{"formula": "orthorhombic BaAg2VS4", "sg": "I222, No. 23", "xc": "GGA-PBEsol", "lattice constant a [Å]": 6.447, "lattice constant b [Å]": 6.988, "lattice constant c [Å]": 7.940, "density [g/cm³]": 4.941, "mean distance to the nearest neighbour [Å]": 2.393, "shortest distance between two atoms [Å]": 2.210}
{"formula": "monoclinic MoNb2AlC3", "sg": "Cm, No. 8", "xc": "r²SCAN", "lattice constant a [Å]": 5.389, "lattice constant b [Å]": 3.111, "lattice constant c [Å]": 9.918, "density [g/cm³]": 7.002, "mean distance to the nearest neighbour [Å]": 2.125, "mean distance from Nb to its 3 nearest neighbours [Å]": 2.189}